Simulation summary

LDA run on Sn2SiGe3 (No. 156), Ge_i×, 24-atom cell, from the pure elements (remark: doubtful: it includes the strain energy of another functional's geometry) finished: formation energy = 2.19 eV
LDA run on beta-Si3N4 (No. 176), Li_i×, 28-atom cell, Si-rich (remark: doubtful: it includes the strain energy of another functional's geometry) finished: formation energy = 1.73 eV
r2SCAN+rVV10 run on ZrHfSi2O8 (No. 119), Vac_Si× (site 2 of 2), 36-atom cell, from the pure elements (remark: doubtful: it includes the strain energy of another functional's geometry) finished: formation energy = 15.97 eV
PBE run on SiGe (No. 44), Si_Ge× (site 5 of 5), 30-atom cell, Si-rich (remark: doubtful: it includes the strain energy of another functional's geometry) finished: formation energy = 0.00 eV
PET-OMat-S (machine-learned potential) run on Mo4S3Se4Te (No. 156), Vac_S× (site 1 of 3), 36-atom cell, from the pure elements (remark: doubtful: it includes the strain energy of another functional's geometry) finished: formation energy = 3.02 eV
LDA run on Pt4SSe3Te4 (No. 156), Se_i×, 36-atom cell, from the pure elements (remark: doubtful: it includes the strain energy of another functional's geometry) finished: formation energy = 2.36 eV
PBEsol run on CdAs2 (No. 98), H_i×, 24-atom cell, As-rich finished: formation energy = 0.91 eV
PBEsol run on Zn2SiO4 phase II, Vac_Zn×, 28-atom cell, from the pure elements finished: formation energy = 6.43 eV
r²SCAN run on Li2SbNbO6 (No. 148), Vac_Li×, 40-atom cell, from the pure elements (remark: doubtful: it includes the strain energy of another functional's geometry) finished: formation energy = 5.51 eV
PBE run on AlInP2 (No. 115), Vac_P×, 32-atom cell, from the pure elements (remark: doubtful: it includes the strain energy of another functional's geometry) finished: formation energy = 3.08 eV
PBE run on ZnCdSe2 (No. 115), H_i×, 32-atom cell, from the pure elements (remark: doubtful: it includes the strain energy of another functional's geometry) finished: formation energy = 2.63 eV
PBE run on Cd5S3Se2 (No. 160), Vac_Cd× (site 5 of 5), 30-atom cell, from the pure elements finished: formation energy = 3.77 eV
WC run on cubic Cu5Lu, Vac_Lu×, 24-atom cell, Cu-rich (remark: doubtful: it includes the strain energy of another functional's geometry) finished: formation energy = 2.44 eV
PET-MAD-S 1.6 (machine-learned potential) run on TaSi4C5 (No. 156), Si_i×, 40-atom cell, from the pure elements finished: formation energy = 4.12 eV
PBE+D3(BJ) run on Cd3ZnO4 (No. 215), Vac_Cd×, 32-atom cell, from the pure elements (remark: doubtful: it includes the strain energy of another functional's geometry) finished: formation energy = 5.45 eV
r2SCAN+D3(BJ) run on Al3GaMg2O8 (No. 166), Al_Mg×, 28-atom cell, from the pure elements (remark: doubtful: it includes the strain energy of another functional's geometry) finished: formation energy = 2.75 eV
MACE-MPA-0 (machine-learned potential) run on ZrHfCN (No. 31), Zr_Hf×, 32-atom cell, from the pure elements finished: formation energy = 0.25 eV
WC run on face-centered cubic Au, N_i×, 27-atom cell, from the pure elements (remark: doubtful: it includes the strain energy of another functional's geometry) finished: formation energy = 3.46 eV
PET-MAD-S 1.6+D3(BJ) (machine-learned potential) run on Bi4Se3Te3 (Cm), neutral Te vacancy (site 1 of 3), 30-atom cell, from the pure elements finished: formation energy = 1.86 eV
PBE run on zinc-blende ZnSe (No. 216), Vac_Se×, 32-atom cell, Se-rich finished: formation energy = 3.41 eV
PBE run on MgAu2Al (P63/mmc), neutral Au-on-Al antisite, 32-atom cell, from the pure elements finished: formation energy = 0.81 eV
PET-OMat-S (machine-learned potential) run on MgCd2S3 (No. 156), Vac_S× (next to 1 Cd and 3 Mg), 24-atom cell, from the pure elements finished: formation energy = 3.55 eV
PET-OMat-S (machine-learned potential) run on LaSb2 (No. 64), H_i×, 24-atom cell, Sb-rich finished: formation energy = 0.38 eV
r2SCAN+D3(BJ)-ATM run on TiZr2HfSi4 (No. 6), Vac_Si× (site 1 of 4), 32-atom cell, from the pure elements finished: formation energy = 2.92 eV
PW91 run on AlAuPt10P2 (No. 47), Vac_P×, 28-atom cell, from the pure elements (remark: doubtful: it includes the strain energy of another functional's geometry) finished: formation energy = 2.72 eV
PBE run on CoAl2O4 (Fd-3m), neutral Co vacancy, 28-atom cell, from the pure elements (remark: doubtful: it includes the strain energy of another functional's geometry) finished: formation energy = 2.18 eV
WC run on MoWTaN3 (No. 31), Vac_Mo×, 24-atom cell, from the pure elements (remark: doubtful: it includes the strain energy of another functional's geometry) finished: formation energy = -0.55 eV
LDA run on AgCu4Al5 (Cm), neutral Ag-on-Cu antisite (next to 2 Ag, 7 Al and 3 Cu), 30-atom cell, from the pure elements (remark: doubtful: it includes the strain energy of another functional's geometry) finished: formation energy = 0.32 eV
MACE-MPA-0 (machine-learned potential) run on TiZrN2 (No. 123), Vac_Zr×, 32-atom cell, from the pure elements finished: formation energy = 3.44 eV
PBE run on delta′-NbN (P63/mmc), neutral H interstitial, 36-atom cell, N-rich finished: formation energy = 1.22 eV
PBE run on CdCr6Ge (No. 200), Vac_Ge×, 32-atom cell, from the pure elements (remark: doubtful: it includes the strain energy of another functional's geometry) finished: formation energy = 2.78 eV
PET-OMAD-S (machine-learned potential) run on face-centered cubic Ir, Vac_Ir×, 27-atom cell, from the pure elements finished: formation energy = 2.20 eV [lab value: Ir (Fm-3m): vacancy formation energy = 1.97 eV]